| Crystal | Symmetry | Theory | ΔEf [eV per atom] |
|---|---|---|---|
| Pt₂ZrGa | Cmcm | r2SCAN meta-GGA | -1.05 |
| W3CrB4 | Amm2 | r2SCAN meta-GGA | -0.39 |
| CoRuSe₂ | P-4m2 | r²SCAN+rVV10 | -0.19 |
| Gd(SeO₄)Cl | C2/m | r2SCAN meta-GGA | -1.89 |